Computed values

With PET-MAD-S 1.6 (machine-learned potential), we obtain for ZnRu2Y2 (Immm) (applied [010]–[100] shear of +3.6%) (remark: without LO-TO splitting) an ω_max(Γ) of 211 cm^-1.
Calculations on GaAuTe2 (P1) ((001) biaxial strain, ε = -1%) with rVV10 (remark: without LO-TO splitting) yield an ω_max(Γ) of 220 cm^-1.
Calculations on Mg2SrH6 (P4/mmm) (at 12 GPa) with optB86b-vdW (remark: without LO-TO splitting) yield an ω_max(Γ) of 2241 cm^-1.
With GFN1-xTB (tight binding), we obtain for HgCu2BrCl2I (P1) ((001) biaxial strain, ε = +1.6%) (remark: without LO-TO splitting) an ω_max(Γ) of 241 cm^-1.
With DFT-PBEsol, we obtain for IrNaK2H6 (Fm-3m) ((110) biaxial strain, ε = -1.6%) (remark: without LO-TO splitting) an ω_max(Γ) of 2057 cm^-1.
Calculations on IrPbAgH6 (P3m1) with PET-OMat-S (machine-learned potential) (remark: without LO-TO splitting) yield an ω_max(Γ) of 1996 cm^-1.
With MACE-MPA-0 (machine-learned potential), we obtain for NbAl2LiO6 (R3) (remark: without LO-TO splitting) an ω_max(Γ) of 729 cm^-1.
Calculations on SnSiO4 (I4_1/a) with DFT-r2SCAN (remark: without LO-TO splitting) yield an ω_max(Γ) of 910 cm^-1.